Calculated properties

| Formula | Space group | Functional | Result |
|---|---|---|---|
| Ca3SbAs | Cmce, no. 64 | r²SCAN+rVV10 | mean Bader charge (Ca) 1.38 e; mean Bader charge (Sb) -2.06 e; mean Bader charge (As) -2.07 e |
| HfZr2C2 | C2/c | r2SCAN | mean Bader charge (Hf) 1.42 e; mean Bader charge (Zr) 1.52 e; mean Bader charge (C) -2.23 e |
| Mn3Fe(PO4)6 | R3, no. 146 | r²SCAN+U | mean Bader charge (Mn) 2.17 e; mean Bader charge (Fe) 2.11 e; mean Bader charge (P) 3.90 e; mean Bader charge (O) -1.33 e |
| Hf6MoIn5 | Cmmm, no. 65 | r2SCAN | mean Bader charge (Hf) 0.89 e; mean Bader charge (Mo) -1.05 e; mean Bader charge (In) -0.86 e |
| Zr4Ti2Ga3N3 | C2/c, no. 15 | r2SCAN | mean Bader charge (Zr) 1.58 e; mean Bader charge (Ti) 1.44 e; mean Bader charge (Ga) -1.12 e; mean Bader charge (N) -1.95 e |
| BaMo2O4(PO4)2 | P21/c | r2SCAN | mean Bader charge (Ba) 1.74 e; mean Bader charge (Mo) 2.85 e; mean Bader charge (P) 3.88 e; mean Bader charge (O) -1.27 e |
| Pd7AgGe2 | I4/mmm, no. 139 | r2SCAN | mean Bader charge (Pd) -0.18 e; mean Bader charge (Ag) 0.14 e; mean Bader charge (Ge) 0.56 e |
| ordered YCuSn0.5Si0.5 | P-6m2, no. 187 | r2SCAN | mean Bader charge (Y) 1.71 e; mean Bader charge (Cu) -0.58 e; mean Bader charge (Sn) -1.02 e; mean Bader charge (Si) -1.25 e |
| C20H16Cu2N4O21V8 | P-1 | r²SCAN+rVV10 | mean Bader charge (N) -1.31 e; mean Bader charge (H) 0.12 e; mean Bader charge (Cu) 1.22 e; mean Bader charge (V) 2.24 e; mean Bader charge (C) 0.21 e; mean Bader charge (O) -1.01 e |
| AgIrVO6 | P-31c, no. 163 | r2SCAN | mean Bader charge (Ag) 1.04 e; mean Bader charge (Ir) 2.19 e; mean Bader charge (V) 2.31 e; mean Bader charge (O) -0.92 e |
| La5GeS4 | I4/m, no. 87 | r²SCAN+rVV10 | mean Bader charge (La) 1.59 e; mean Bader charge (Ge) -1.88 e; mean Bader charge (S) -1.52 e |
| Sc5ZrIn6 | Immm, no. 71 | r2SCAN | mean Bader charge (Sc) 1.26 e; mean Bader charge (Zr) 0.81 e; mean Bader charge (In) -1.18 e |